antiperovskite AlHo3C; r2SCAN (remark: metallic, and in good metals electrons carry most of the heat); ratio of bulk to shear moduli (K/G): 1.21; longitudinal sound velocity: 4.84 km s⁻¹; S-wave velocity V_S: 3.04 km s⁻¹; average sound speed v_avg: 3.35 km s⁻¹; θ_D: 352 K; minimum lattice contribution to the thermal conductivity: 0.76 W/(m·K)
SnInRbCl4 (space group I4mm, #107); r2SCAN+rVV10 shifted to the HSE06 gap; static refractive index n(0): 2.07; high-frequency dielectric constant: 4.28; refractive index at a wavelength of 589 nm: 2.59; static electronic birefringence: 0.118; birefringence at a wavelength of 589 nm: 0.724; direct absorption edge (α = 1 μm⁻¹): 2.06 eV